## CuCr2O4 (I4_1/amd, #141), transition: Curie
r²SCAN+U fit to orders results
Weiss constant from a fit to ordered spin states: -353 K
experimental value: CuCr2O4 (spinel): Curie-Weiss temperature = -600 K